Computed values

gaseous Se(SMe)2 was studied in PBE0-D3(BJ), where its Se-S distance (centre to ligand) equals 2.182 Å, its intrinsic atomic orbital charge on the central Se equals 0.08 e and its Bader charge on the central Se equals 0.21 e.